[GGA-PBEsol] Mg3CTe (space group Pm-3m), +1.2% biaxial strain in the (001) plane: volume = 18.0 Å^3/atom
[GGA-PBEsol] MgZn3O4 (space group P3m1), -1% biaxial strain in the (0001) plane: strain energy per atom = 1.703 meV atom⁻¹, average in-plane stress (tensile positive) = -2.169 GPa
[GGA-PBEsol] Hf8C3N3 (space group #12), +1% (001) biaxial strain: density of electronic states g(E) within roughly 0.4 eV on either side of the Fermi level = 0.432 states/eV per atom, strain energy per atom = 3.318 meV atom⁻¹, average in-plane stress (tensile positive) = 4.153 GPa
[r²SCAN] Ga2AsSb (space group #25): calculated minimum direct band gap = 0.350 eV; vs observed: GaAs0.5Sb0.5 (alloy, F-43m): band gap 0.81 eV
[GGA-PBE] MoWNb2 (space group #25), +1% (001) biaxial strain: density of electronic states g(E) within roughly 0.2 eV on either side of the Fermi level = 0.645 states/eV per atom, strain energy per atom = 3.067 meV atom⁻¹, average in-plane stress (tensile positive) = 3.078 GPa
[GGA-PBEsol] AuSi2N3 (space group #36), under biaxial strain of +2.4% in the (100) plane, other dimensions fixed: calculated minimum direct band gap = 1.768 eV
[SevenNet-0 (machine-learned potential)] ScLaPbO4 (space group #107): volume = 15.2 Å^3/atom
[AM05] SnHfO4 (space group #65), +0.8% (100) biaxial strain: direction-averaged hole mass mh (harmonic mean) = 1.766 m_e, strain energy per atom = 2.542 meV atom⁻¹, average in-plane stress (tensile positive) = 3.974 GPa
[GGA-PBE] Ta3W2C5 (space group C2/m), -4.5% biaxial strain in the (001) plane: density of electronic states g(E) within roughly 0.2 eV on either side of the Fermi level = 0.357 states/eV per atom
[GGA-PBEsol] AlWTi (space group #187): a = 4.497 Å, lattice parameter c = 2.666 Å, crystal density = 9.202 g/cm^3, average nearest-neighbour interatomic distance = 2.619 Å
[GGA-PBEsol] ReNiCa3Se7 (space group #107): volume = 22.7 Å^3/atom
[BLYP] C16 Zr2Ni (space group I4/mcm), +1.6% biaxial strain in the (001) plane, other dimensions held: density of electronic states g(E) within roughly 0.2 eV on either side of the Fermi level = 1.233 states/eV per atom, strain energy per atom = 8.338 meV atom⁻¹, average in-plane stress (tensile positive) = 4.102 GPa
[GGA-PBE] Zr2LaNaO6 (space group #121), under biaxial strain of +2% in the (001) plane, other dimensions fixed: calculated minimum direct band gap = 3.600 eV
[LDA] GeSb2S4 (space group I-4m2): volume = 22.5 Å^3/atom
[PBE0@PBE] ZrWO5 (space group Pm), +2% biaxial strain in the (001) plane, other dimensions held: calculated minimum direct band gap = 3.373 eV
[RPBE] Bi2Sb4Te9, 2D form: ionization energy = 4.83 eV